Formula	Symmetry	System	Functional	Largest displacement of a host atom [Å]
Ba2SrCa	P4mm	neutral native barium interstitial, supercell of 32 atoms	DFT (r2SCAN)	1.829
Ca8AuBi5	I-4	neutral native bismuth interstitial, supercell of 28 atoms	DFT (PBEsol)	2.799